Calculated properties

compound, case, theory, remark, result
otherwise H-covered Si(110), "reaction Cl* + H* → HCl(g) (recombinative desorption) at two bonded surface atoms (Si-Cl and Si-H), 1.25 nm² cell", transition-state theory on r2SCAN+rVV10, this method missed its lab check on barriers; the products lie above the transition state, log10 of the rate constant in s⁻¹ at 400 °C -7.1; log10 of the rate constant in s⁻¹ at 600 °C -2.3; log10 of the rate constant in s⁻¹ at 800 °C 0.7; log10 of the rate constant in s⁻¹ at 1000 °C 2.8
"Si(001)-(2×1):H surface, apart from the reacting sites", "reaction NH3(g) → NH2* + H* (dissociative adsorption) at the two atoms of one dimer (bare Ge and bare Ge), 2.36 nm² cell", transition-state theory on RPBE//r2SCAN+rVV10, r2SCAN+rVV10 missed its lab check on barriers, log10(k/s⁻¹) from the adsorbed state at 800 °C 6.9; log10(k/s⁻¹) from the adsorbed state at 1000 °C 7.7